Simulation summary

r²SCAN on HSE06 geometries predicts that In on the Zn site complexed with Cu on the Zn site in wurtzite zinc oxide in P63mc (charge +1, spin 1/2, about C1 symmetry, nucleus: O with 4 Zn at 1.96 to 1.97 Å, 5.03 Å from the atom with the most spin) has an e²qQ/h for ¹⁷O of -0.47 MHz and a Voronoi spin population of the atom of 0.006 electrons. r²SCAN on HSE06 geometries predicts that Y on the Ge site in α-quartz germanium dioxide in P3121 (charge +2, spin 3/2, about C1 symmetry, nucleus: O with 2 Ge at 1.75 Å, 5.13 Å from the atom with the most spin) (remark: a lower, rearranged state exists; a state with opposed spins is lower; the ground state is unsure) has an e²qQ/h for ¹⁷O of -6.87 MHz and a Voronoi spin population of the atom of 0.055 electrons. r²SCAN on HSE06 geometries predicts that a Ni interstitial in corundum (alumina) (charge +1, spin 1/2, about Ci symmetry, nucleus: O with 4 Al at 1.88 to 2.05 Å and 1 Ni at 2.01 Å, 2.01 Å from the atom with the most spin, mean of 4 alike) has an e²qQ/h for ¹⁷O of 1.79 MHz and a Voronoi spin population of the atom of 0.035 electrons. r²SCAN on HSE06 geometries predicts that Zr on the Hf site complexed with Sn on the Hf site in monoclinic hafnium oxide in P21/c (charge -1, spin 1/2, about C1 symmetry, nucleus: O with 3 Hf at 2.10 to 2.21 Å and 1 Sn at 2.35 Å, 2.35 Å from the atom with the most spin) (remark: this charge is never the stable one) has an e²qQ/h for ¹⁷O of -1.48 MHz and a Voronoi spin population of the atom of 0.053 electrons. PBEsol on HSE06 geometries predicts that an O vacancy complexed with Al on the Y site in cubic yttrium oxide (charge +1, spin 1/2, on the Y site with 6 O at a mean 2.28 Å, about C1 symmetry, nucleus: O with 4 Y at 2.21 to 2.35 Å, 2.21 Å from the atom with the most spin) (remark: the sign means little, as η is near 1) has an e²qQ/h for ¹⁷O of 0.74 MHz. r²SCAN on HSE06 geometries predicts that Sb on Hf's site in HfSiO4 in I41/amd (charge -2, spin 1/2, about D2d symmetry, nucleus: O with 1 Si at 1.65 Å and 2 Hf at 2.08 to 2.21 Å, 4.31 Å from the atom with the most spin, mean of 4 alike) (remark: this charge is never the stable one) has an e²qQ/h for ¹⁷O of 2.79 MHz and a Voronoi spin population of the atom of 0.002 electrons. r²SCAN on HSE06 geometries gives Zn on the Zr site in monoclinic zirconia in P21/c (charge -1, spin 1/2, about C1 symmetry, nucleus: O with 3 Zr at 2.15 to 2.24 Å and 1 Zn at 2.34 Å, 2.61 Å from the atom with the most spin) (remark: this charge is never the stable one) an e²qQ/h for ¹⁷O of -1.19 MHz and a Voronoi spin population of the atom of 0.047 electrons. r²SCAN on HSE06 geometries predicts that N on the O site complexed with Li on the Ga site in β-gallium oxide in C2/m (charge 0, spin 1/2, on the O site with 3 Ga at a mean 1.91 Å and the Ga site with 6 O at a mean 2.00 Å, about C1 symmetry, nucleus: O with 1 N at 1.36 Å and 1 Ga at 1.96 Å, 1.36 Å from the atom with the most spin) has an e²qQ/h for ¹⁷O of -11.3 MHz and a Voronoi spin population of the atom of 0.222 electrons. r²SCAN on HSE06 geometries gives Ti on the Mg site complexed with B on the Mg site in periclase (magnesium oxide) (charge -1, spin 1, about Cs symmetry, nucleus: O with 1 B at 1.35 Å, 4 Mg at 2.02 to 2.26 Å and 1 Ti at 2.28 Å, 2.28 Å from the atom with the most spin) an e²qQ/h for ¹⁷O of 0.77 MHz and a Voronoi spin population of the atom of 0.063 electrons. r²SCAN on HSE06 geometries predicts that Ni on Ti's site in anatase TiO2 in I41/amd (charge +1, spin 1/2, about Cs symmetry, nucleus: O with 3 Ti at 1.92 to 2.00 Å, 2.74 Å from the atom with the most spin, mean of 2 alike) (remark: a lower, rearranged state exists) has an e²qQ/h for ¹⁷O of -1.01 MHz and a Voronoi spin population of the atom of 0.039 electrons. HSE06 gives Sc on Hf's site next to interstitial H in HfZrO4 in Pc (polar orthorhombic phase, Hf and Zr in alternate (001) planes, charge +1, spin 1/2, about C1 symmetry, nucleus: O with 1 Hf at 2.03 Å, 1 Sc at 2.11 Å and 1 Zr at 2.16 Å, 2.65 Å from the atom with the most spin) (remark: the sign means little, as η is near 1) an e²qQ/h for ¹⁷O of 1.13 MHz and a nuclear quadrupole coupling asymmetry η of 0.91. r²SCAN on HSE06 geometries predicts that S on the O site complexed with B on the Si site in alpha-quartz silica in P3221 (charge +2, spin 1/2, about C1 symmetry, nucleus: O with 1 B at 1.33 Å and 1 Si at 1.65 Å, 2.96 Å from the atom with the most spin) has an e²qQ/h for ¹⁷O of -5.94 MHz and a Voronoi spin population of the atom of 0.024 electrons.